a-InGaZnO$_{4}$ at a low density of 4.75 g/cm³, O atom (neighbours Ga at 1.80 Å (which has 4 O), In at 2.17 Å (5 O), In at 2.29 Å (5 O)), pristine, quenched model 6 by LAK ΔSCF on r2SCAN geometries (remark: not checked against measurements; a learned potential made the glass) => XPS chemical shift ΔE$_{b}$ of the O 1s level relative to its mean in the defect-free film -0.33 eV